crystal	space group	system	method	remark	result
V-phase Sc2AlSi2(201) surface	-	-	r2SCAN+rVV10	-	γ_surf 1.55 J/m2
Hf3SnO8	P2	-	r2SCANh	without LO-TO splitting	highest optical phonon frequency at Γ 785 cm⁻¹
Ti4Zn3Al	Pmmm	-	r2SCAN	-	calculated bandgap 0.00 eV
TmCu4Ag(311) surface	F-43m	-	r2SCAN	-	γ_surf 1.57 J/m2
AgAl3As2Te2	Cm	-	r2SCAN	without LO-TO splitting	highest optical phonon frequency at Γ 376 cm⁻¹
As2Se2S	C2/m	-	r2SCAN with independent particles and HSE06's gap	-	difference in optical absorption threshold between polarizations 0.34 eV; independent-particle electronic dielectric constant 17.59; maximum theoretical power conversion efficiency (PCE) of a solar absorber layer 500 nm thick 29.4 %; α(589 nm) 33.60 per μm
Pd13Ge2	P-1	-	r2SCAN+rVV10	-	ΔHf -0.22 eV atom⁻¹
MnSnF6	R-3	-	r2SCAN+rVV10	-	total magnetic moment per atom 0.00 μB per atom
stannite-type CuZn2InS4	-	-	a photodiode's simulation (drift-diffusion, with HSE06's gap and carriers and r2SCAN's spectrum)	-	product of 3 dB bandwidth and QE 0.00 GHz; QE at 980 nm 0.00 %
CsMgScS3	Cmcm	temperature: 600	r2SCAN	-	r2SCAN Boltzmann-transport lattice thermal conductivity κl along the best-conducting direction at 600 K 1.60 W/mK; κL (avg., isotopically pure, 600 K, r2SCAN-BTE) 1.14 W/mK; four-phonon contribution to the total scattering rate of heat-carrying phonons at 600 K (BTE, r2SCAN) 23.5 %; mean free path above which phonons carry half of the heat at 600 K (Boltzmann transport, r²SCAN) 3.3 nm; r2SCAN-BTE κl ∥ a at 600 K 1.60 W/mK; κL along b at 600 K (r2SCAN, phonon BTE) 0.47 W/mK
Ni4GaGe3	Pmc21	-	r2SCAN	-	total magnetic moment per atom 0.00 μB per atom
Rb2Hg(TeO3)2	C2/m	-	HSE06	-	volume 20.4 Å^3/atom